DFT results

1. hexagonal Ru in P6₃/mmc, defect pair of molybdenum and off-center fluorine, each replacing one ruthenium atom,, 96-site supercell: r²SCAN pair separation r(Mo–F) for the most stable structure identified 2.08 Å